Simulation summary

Q: What does rev-vdW-DF2 give for CCHCHCC(C)O adsorbed on Ir(111)?
A: The d_min(C–Ir), adsorbate C to surface Ir is 2.00 angstrom, the maximum C–C bond distance in the adsorbate is 1.51 angstrom, the intra-adsorbate C–H bond length is 1.09 angstrom and the intra-adsorbate C–O bond length is 1.22 angstrom.

Q: What does rev-vdW-DF2 give for CHCHCH adsorbed on the Al/Ir-terminated IrAl(110) surface?
A: The d_min(C–Ir), adsorbate C to surface Ir is 2.00 angstrom, the intra-adsorbate C–H bond length is 1.10 angstrom and the length of the C–C bond in the adsorbed state is 1.40 angstrom.